r²SCAN+U gives ZnMnSi4O10 (space group P4/ncc) an energy above the hull (EAH) of 67 meV atom⁻¹ and a density ρ of 3.33 g/cm^3.